LiMgBeAl₂PTe₄ (P2₁) was studied in r²SCAN, where its density ρ equals 3.96 g/cm³, its energy above the convex hull of competing phases equals 52 meV/atom and its cohesive energy of the solid equals 3.42 eV/atom.
LuTiSi (I4/mmm) was studied in GGA-PBEsol, where its density ρ equals 7.40 g/cm³, its energy above the convex hull of competing phases equals 38 meV/atom and its electronic DOS g(EF) equals 1.25 per eV per atom.
brannerite-type MgV₂O₆ was studied in r2SCAN+U, where its density ρ equals 3.65 g/cm³ and its energy above the convex hull of competing phases equals 12 meV/atom.
CrICl (Cm) was studied in r2SCAN+U+rVV10, where its density ρ equals 4.18 g/cm³ and its energy above the convex hull of competing phases equals 44 meV/atom.
Within r²SCAN, Dy₂SiO₅ (C2/c) is found to have a density ρ of 7.05 g/cm³ and an energy above the convex hull of competing phases of 37 meV/atom.
Li₁₄Pt₅B₁₀C₁₀ (P3̄m1) (spin-unpolarized) was studied in r2SCAN+D4, where its density ρ equals 6.07 g/cm³ and its electronic DOS g(EF) equals 0.141 per eV per atom.
AcInO3 (Pnma) was studied in r²SCAN, where its density ρ equals 8.79 g/cm³, its energy above the convex hull of competing phases equals -63 meV/atom and its cohesive energy of the solid equals 5.68 eV/atom.
Experimentally, BaTa2O6 (hexagonal, P6/mmm) has a density of 7.65 g/cm³ (experimental density). BaTa₂O₆ (Cmcm) was studied in r²SCAN, where its density ρ equals 8.03 g/cm³, its energy above the convex hull of competing phases equals -45 meV/atom and its cohesive energy of the solid equals 7.17 eV/atom.
OsIrAl3 (Cmcm) was studied in revTPSS, where its density ρ equals 11.32 g/cm³ and its electronic DOS g(EF) equals 0.05 per eV per atom.
Within r²SCAN, Cu₃Co₂IrO₆ (C2/m) is found to have a density ρ of 7.80 g/cm³ and a cohesive energy of the solid of 4.69 eV/atom.
Within r²SCAN, Eu₄ZrN₄ (C2/c) is found to have a density ρ of 8.05 g/cm³, an energy above the convex hull of competing phases of 69 meV/atom, a cohesive energy of the solid of 5.02 eV/atom and an electronic DOS g(EF) of 1.01 per eV per atom.
Within r²SCAN, Nb₁₀Mo₂C₁₁ (Cm) is found to have a density ρ of 7.86 g/cm³, a cohesive energy of the solid of 7.45 eV/atom and an electronic DOS g(EF) of 0.408 per eV per atom.
Within r²SCAN, B₃AsO₆ (C2/c) is found to have a density ρ of 2.66 g/cm³ and a cohesive energy of the solid of 6.05 eV/atom.
Within r²SCAN, Ni₂₄Zn₈N₇ (Pm3̄m) is found to have a density ρ of 8.30 g/cm³, an energy above the convex hull of competing phases of 12 meV/atom, a cohesive energy of the solid of 4.19 eV/atom and an electronic DOS g(EF) of 0.78 per eV per atom.
MgNiCu₂Sb₂ (I2₁2₁2₁) was studied in r2SCAN+rVV10, where its density ρ equals 7.14 g/cm³, its energy above the convex hull of competing phases equals 78 meV/atom, its cohesive energy of the solid equals 3.61 eV/atom and its electronic DOS g(EF) equals 0.38 per eV per atom.
Y₂Al₂₅N₂₇ (I4̄m2) was studied in r²SCAN, where its density ρ equals 3.47 g/cm³, its energy above the convex hull of competing phases equals 92 meV/atom and its cohesive energy of the solid equals 5.77 eV/atom.
Within r²SCAN, NaBaAgSiO₄ (I4̄) is found to have a density ρ of 5.21 g/cm³, an energy above the convex hull of competing phases of 64 meV/atom and a cohesive energy of the solid of 5.09 eV/atom.
Within r2SCAN+rVV10, Cd₇Sb₂Te₄ (C2/c) is found to have a density ρ of 6.00 g/cm³ and a cohesive energy of the solid of 2.25 eV/atom.
Within r²SCAN, LuHf2Pt3Sn2Bi (C2221) is found to have a density ρ of 12.99 g/cm³, an energy above the convex hull of competing phases of 19 meV/atom and a cohesive energy of the solid of 5.84 eV/atom.
oxyapatite (Ca₁₀O(PO₄)₆) was studied in r²SCAN, where its density ρ equals 3.09 g/cm³, its energy above the convex hull of competing phases equals 3 meV/atom and its cohesive energy of the solid equals 5.88 eV/atom.
Ba8AcZn3Ta6O27 (P-31m) was studied in r²SCAN, where its density ρ equals 8.18 g/cm³, its energy above the convex hull of competing phases equals 30 meV/atom, its cohesive energy of the solid equals 6.41 eV/atom and its electronic DOS g(EF) equals 0.23 per eV per atom.
Within r²SCAN, La₃Ni₂RhZn₃ (P6̄2m) is found to have a density ρ of 7.63 g/cm³, a cohesive energy of the solid of 3.88 eV/atom and an electronic DOS g(EF) of 0.644 per eV per atom.
Mn6Fe4Ge5Si (P1) was studied in r²SCAN, where its density ρ equals 7.36 g/cm³, its energy above the convex hull of competing phases equals 42 meV/atom, its cohesive energy of the solid equals 4.03 eV/atom and its electronic DOS g(EF) equals 0.44 per eV per atom.
PrPdTl (P6̄2m) was studied in r²SCAN, where its density ρ equals 10.43 g/cm³, its energy above the convex hull of competing phases equals -39 meV/atom and its electronic DOS g(EF) equals 0.74 per eV per atom.